Compound & Space group & Case & Theory & Remark & Result \\
\hline
YNb2Al4 & I4/mmm & W substituting for Nb, 1 in 8 & LDA & doubtful: it includes the strain energy of another functional's geometry & energy of substitution 0.33 eV \\
AlCsSe$_2$ & C2/c & (001) surface plane, 22.2 Å slab & HSE06 & - & calculated VBM–CBM gap 3.55 eV \\
Nb$_2$TiAs & P1 & - & optB88-vdW & - & density of electronic states g(E) within roughly 0.4 eV on either side of the Fermi level 0.843 states/eV per atom \\
GaSc$_7$N$_8$ & C2/m & H$_\text{i}^{×}$, 32-atom supercell, referenced to the pure elements & PBEsol & - & defect formation energy 0.54 eV \\
PtHfS$_4$ & C2/m & two-dimensional crystal, 2-layer stack & HSE06+D3(BJ) & - & calculated VBM–CBM gap 2.03 eV \\
Ca$_{10}$N$_4$SeS$_3$ & P1 & - & PBEsol & - & volume per atom 20.4 Å^3/atom \\
B2 PdMn & - & Cd$_\text{Pd}$, 1 of 16 replaced & r²SCAN & not the ground state & unit-cell edge length a 3.122 Å; average bond length at the dopant site (8 nearest neighbors) 2.761 Å; ΔV$_{atom}$/V$_{atom}$ 1.001 % \\
Pt$_4$Co$_2$Fe$_3$ & C2/m & - & GAM & doubtful: it includes the strain energy of another functional's geometry & enthalpy of formation -0.16 eV/atom \\
SnSi$_5$ & P3m1 & Si$_\text{Sn}^{×}$ (site 1 of 2), 36-site supercell, μ_Sn at the Sn-rich limit & r²SCAN & - & defect formation energy -0.85 eV \\
Bi$_3$Ca$_4$SbO$_{14}$ & C2/m & - & PBEsol & - & enthalpy of mixing ΔH$_{mix}$ from the Imma end members Ca$_2$Bi$_2$O$_7$ and Ca$_2$Sb$_2$O$_7$ 8.381 meV/atom \\
Mn8Co4SiGe3 & P-43m & - & r²SCAN & doubtful: the cells may be in different spin or electronic states, so their differences needn't come from the stated change & enthalpy of mixing ΔH$_{mix}$ from the F$\bar{4}$3m end members Mn$_2$CoGe and Mn$_2$CoSi 36.39 meV/atom \\
Co$_2$Fe$_6$N & I4/mmm & (101) surface plane, 16.5 Å slab & PBEsol & - & E$_{vac}$ − E$_F$ 4.92 eV \\
Mo3Ge2Si4 & I4/mmm & (101) surface, 9.6 Å film & PBEsol & - & calculated VBM–CBM gap 0.00 eV \\
Al$_7$Ag$_2$Mg$_3$ & R$\bar{3}$m & Sn$_\text{Al}$ (7-fold site), 1 of 28 replaced & r²SCAN & - & average bond length at the dopant site (7 nearest neighbors) 2.839 Å \\
MoNb$_2$Se$_6$ & P$\bar{1}$ & Nb$_\text{i}^{×}$, supercell of 36 atoms & HSE06+D3(BJ) & - & density of electronic states g(E) within roughly 0.4 eV on either side of the Fermi level 0.229 states/eV per atom \\
orthorhombic K2ZnSi2O6 & C2221, No. 20 & nitrogen at the oxygen position (site 1 of 4), 1 in 24 & HSE06 & - & calculated highest occupied to lowest unoccupied eigenvalue gap 2.919 eV; net μ$_{spin}$ per cell 1 Bohr magnetons; max. atomic spin moment m$_s$ 0.598 Bohr magnetons \\
Cd3HgSe2Te2 & Cm & S substituting for Te (next to 2 Cd and 2 Hg), 1 in 8 & HSE06 & doubtful: it includes the strain energy of another functional's geometry & energy of substitution -0.05 eV \\
YPt3As & I4mm & (100) surface, 10.0 Å film & LDA & - & density of electronic states g(E) within roughly 0.2 eV on either side of the Fermi level 0.637 states/eV per atom \\
Ba2Ga3Si & P-6m2 & Sb substituting for Si, 1 in 4 & SCAN+rVV10 & doubtful: it includes the strain energy of another functional's geometry & energy of substitution -0.56 eV \\
Ti3CuAl2 & P2/m & Ni substituting for Cu, 1 in 4 & LDA & doubtful: it includes the strain energy of another functional's geometry & energy of substitution -0.29 eV \\
Ni$_4$RuTa & F$\bar{4}$3m & - & r²SCAN & - & density of electronic states g(E) within roughly 0.4 eV on either side of the Fermi level 1.052 states/eV per atom; DOS spin polarization near E$_F$ -21.49 %; max. atomic spin moment m$_s$ 0.595 Bohr magnetons \\
Si$_4$CSn$_3$ & Pmm2 & - & HSE06 & - & density of electronic states g(E) within roughly 0.4 eV on either side of the Fermi level 0.094 states/eV per atom \\
Sn$_3$GaPt$_4$Ca$_2$ & P$\bar{4}$m2 & V$_\text{Ca}^{×}$, 30-atom supercell, referenced to the pure elements & HSE06 & doubtful: it includes the strain energy of another functional's geometry & defect formation energy 3.29 eV \\
Cu$_4$Ni$_3$Co & P$\bar{4}$m2 & Cu$_\text{Co}^{×}$, 32-atom supercell, referenced to the pure elements & SevenNet-0 (machine-learned potential) & - & defect formation energy -0.37 eV \\
BiNiSe & P2$_1$3 & Bi$_\text{Ni}^{×}$, supercell of 24 atoms & r2SCAN+rVV10 & - & density of electronic states g(E) within roughly 0.4 eV on either side of the Fermi level 0.411 states/eV per atom \\
Ga$_3$Pt$_4$HfCa$_2$ & P$\bar{4}$m2 & V$_\text{Pt}^{×}$ (site 2 of 3), 30-atom supercell, referenced to the pure elements & r²SCAN & - & defect formation energy 1.96 eV \\
Sn$_6$ZnMgO$_8$ & - & two-dimensional crystal & PBEsol & - & enthalpy of formation -1.40 eV/atom \\
WTaO$_4$ & Pmn2$_1$ & - & HSE06 & doubtful: it includes the strain energy of another functional's geometry & enthalpy of formation -2.18 eV/atom \\
TaNbVW & - & (110) film, about 11 Å thick, with Hf for the outermost Nb & SCAN+rVV10 & - & density of electronic states g(E) within roughly 0.2 eV on either side of the Fermi level 1.259 states/eV per atom \\
TaWMoSi6 & I4mm & neutral Si vacancy (next to 4 Mo, 5 Si and 1 W), 36-atom cell & HSE06 & - & density of electronic states g(E) within roughly 0.4 eV on either side of the Fermi level 0.253 states/eV per atom \\
Al$_2$TaTiC$_4$ & C2/m & (010) surface plane, 7.7 Å slab & r²SCAN & - & calculated VBM–CBM gap 0.00 eV \\
cubic perovskite FeSrO$_3$ & - & Nb$_\text{Sr}$, 1 of 8 replaced & MVS & doubtful & DOS spin polarization near E$_F$ 53.52 % \\